Within rSCAN, Ge2Ta3Ti3 (R32) (1 + 1 superlattice) is found to have a computed E_gap of 0.00 eV.
nickel digermanide (Fm-3m) was studied in rSCAN, where its formation energy equals -0.11 eV per atom.
MnO2S2Sr2Zn (P3m1) was studied in PET-OMat-S (machine-learned potential), where its K_0 equals 60 GPa.
Cs2I6Ru (Fm-3m) was studied in r2SCAN meta-GGA, where its magnetic moment equals 0.22 μB per atom.
In4LaRh2Y (Amm2) (1 + 1 superlattice) was studied in r2SCAN meta-GGA, where its mean atomic volume equals 22.5 Å³ per atom.
CsGaKPb2Tl (Pmm2) (1 + 1 superlattice) was studied in DFT (PBEsol), where its mean atomic volume equals 36.2 Å³ per atom.
Pt3Ti2 (Cmcm) was studied in HSE06 hybrid DFT, where its formation energy equals -1.09 eV per atom.
A15 SnV3 was studied in TPSS, where its density of electronic states g(E) within roughly 0.4 eV on either side of the Fermi level equals 1.364 states/eV per atom.
HfNNb2 (P4/nmm) was studied in PBEsol+DMFT, where its largest persistent d-electron local moment in the paramagnet equals 0.189 μ_B, its largest instantaneous d-electron local moment equals 1.739 μ_B and its quasiparticle mass renormalization equals 1.105.
Co2Ga3Pt (P4/mmm) was studied in r²SCAN-L (remark: doubtful: it includes the strain energy of another functional's geometry), where its formation energy equals -0.30 eV per atom.
Within DFT (PBEsol), Sc4Te2SeS (R3m) (1 + 1 superlattice) is found to have a mean atomic volume of 21.1 Å³ per atom.
Within r2SCAN meta-GGA, MoRhRuW (P4mm) (1 + 1 superlattice) is found to have a density of electronic states g(E) within roughly 0.4 eV on either side of the Fermi level of 0.722 states/eV per atom.
GaIn3Pt2 (Pn-3m) was studied in r2SCAN meta-GGA, where its formation energy equals -0.57 eV per atom.
AlPd2Ti (P6_3/mmc) was studied in PET-OMAD-S (machine-learned potential), where its formation energy equals -0.71 eV per atom.
OSn2Sr6 (P-3m1) was studied in MACE-MPA-0 (machine-learned potential), where its K_0 equals 29 GPa.
PbSnTe2 (P4/mmm) (3 + 3 superlattice) was studied in r2SCAN meta-GGA, where its mean atomic volume equals 33.7 Å³ per atom.
NTi2Zn (Cmcm) was studied in DFT (PBEsol), where its mean atomic volume equals 12.3 Å³ per atom.
SiTiZr (P4/nmm) (1 + 1 superlattice) was studied in rSCAN, where its density of electronic states g(E) within roughly 0.4 eV on either side of the Fermi level equals 0.801 states/eV per atom.
Within MACE-MPA-0 (machine-learned potential), MoWPt2Pd2 (Pmm2) (2 + 2 superlattice) is found to have a formation energy of -0.26 eV per atom.
rutile titanium(IV) oxide was studied in HSEsol, where its strong-absorption onset (α = 10 μm⁻¹) equals 4.134 eV, its reflectance at 589 nm equals 19.15 %, its refractive index n (λ = 589 nm) equals 2.556, its extinction coefficient k at 589 nm equals 0.000, its refractive index n (λ = 193 nm) equals 1.714 and its extinction coefficient k at 193 nm equals 1.666. In the lab, it shows a refractive index of 2.9 (rutile, larger of the two principal indices).
Within AM05, AuPdSn8 (C222) (1 + 1 superlattice) (remark: doubtful: it includes the strain energy of another functional's geometry) is found to have a formation energy of -0.18 eV per atom.
Te2TiZr (P-6m2) (4 + 4 superlattice) was studied in r2SCAN meta-GGA, where its density equals 7.173 g/cm³, its average distance from each atom to its closest neighbor equals 2.857 angstrom, its unit cell dimension a equals 3.747 angstrom, its cell length c equals 30.03 angstrom, its average bond length from Zr to its 6 closest atoms equals 2.919 angstrom and its average bond length from Ti to its 6 closest atoms equals 2.810 angstrom.
Zr2Al3 (Fdd2) was studied in AM05, where its density of electronic states g(E) within roughly 0.4 eV on either side of the Fermi level equals 0.597 states/eV per atom.
Within HSE06 hybrid DFT, CoMn2NiSi2 (Pmc2_1) (1 + 1 superlattice) is found to have a density of electronic states g(E) within roughly 0.4 eV on either side of the Fermi level of 0.281 states/eV per atom, a spin polarization P close to the Fermi level of -12.03 % and a largest on-site spin moment of 3.596 μ_B.
Within LDA+SOC, HfTe4V (P-3m1) (1 + 1 superlattice) is found to have a density of electronic states g(E) within roughly 0.4 eV on either side of the Fermi level of 0.669 states/eV per atom, a largest on-site spin moment of 1.357 μ_B and a maximum magnitude of the site-projected orbital moment of 0.033 μ_B.
cesium bromodichloride (R-3m) was studied in PBEsol+D3, where its mean atomic volume equals 31.3 Å³ per atom.
Cs5KSbAs (P3m1) (2 + 2 superlattice) was studied in r2SCAN meta-GGA, where its mean atomic volume equals 50.5 Å³ per atom.
Within rMS-RPBEl, CGaHf2 (R-3m) (remark: doubtful: it includes the strain energy of another functional's geometry) is found to have a formation energy of -0.80 eV per atom.
CsAg2IBrCl (Pmmn) (2 + 2 superlattice) was studied in r2SCAN meta-GGA, where its density equals 4.554 g/cm³, its average distance from each atom to its closest neighbor equals 2.833 angstrom, its unit cell dimension a equals 5.804 angstrom, its unit-cell parameter b equals 10.95 angstrom, its cell length c equals 13.56 angstrom and its average bond length from Cl to its 2 closest atoms equals 2.542 angstrom.
Within PET-OMat-S (machine-learned potential), FeHf2Ni2RuV2 (Pmm2) (1 + 1 superlattice) is found to have a formation energy of -0.25 eV per atom.
Al3CoMoRh (P4/mmm) (1 + 1 superlattice) was studied in MGGAC, where its density of electronic states g(E) within roughly 0.4 eV on either side of the Fermi level equals 0.595 states/eV per atom.
Within HISS, AlAg (P-6m2) (1 + 1 superlattice) is found to have a Debye temperature from elastic constants of 328.1 K.